- gaseous HfCl2(NMe2)2⁺, doublet, cation of: dichlorobis(dimethylamido)hafnium: ωB97X-D3(BJ) lowest Hirshfeld spin population of any NMe2 ligand 0.18, highest Hirshfeld fragment spin population among the dimethylamido ligands 0.85
- gaseous HfCp(NMe2)3⁺, doublet, cation of: (cyclopentadienyl)tris(dimethylamido)hafnium: ωB97X-D3(BJ) lowest Hirshfeld spin population of any NMe2 ligand 0.01, highest Hirshfeld fragment spin population among the dimethylamido ligands 0.91
- gaseous SnCl2(NMe2)2⁺, doublet, cation of: dichlorobis(dimethylamido)tin: ωB97X-D3(BJ) lowest Hirshfeld spin population of any NMe2 ligand 0.00, highest Hirshfeld fragment spin population among the dimethylamido ligands 0.97
- gaseous HfF(NMe2)3⁻, doublet, anion of: tris(dimethylamido)fluorohafnium: ωB97X-D3(BJ) (remark: the ion is at best metastable) lowest Hirshfeld spin population of any NMe2 ligand 0.04, highest Hirshfeld fragment spin population among the dimethylamido ligands 0.08
- gaseous Hf(NH2)2(NMe2)2⁺, doublet, cation of: diamidobis(dimethylamido)hafnium: ωB97X-D3(BJ) lowest Hirshfeld spin population of any NMe2 ligand 0.09, highest Hirshfeld fragment spin population among the dimethylamido ligands 0.91
- gaseous HfBr(NMe2)3⁺, doublet, cation of: bromotris(dimethylamido)hafnium: ωB97X-D3(BJ) lowest Hirshfeld spin population of any NMe2 ligand 0.00, highest Hirshfeld fragment spin population among the dimethylamido ligands 0.91
- gaseous HfEt(NMe2)3⁻, doublet, anion of: tris(dimethylamido)(ethyl)hafnium: ωB97X-D3(BJ) (remark: the ion is at best metastable) lowest Hirshfeld spin population of any NMe2 ligand 0.04, highest Hirshfeld fragment spin population among the dimethylamido ligands 0.14
- gaseous GeCl(NMe2)2, name: chlorobis(dimethylamido)germanium: ωB97X-D3(BJ) lowest Hirshfeld spin population of any NMe2 ligand 0.11, highest Hirshfeld fragment spin population among the dimethylamido ligands 0.24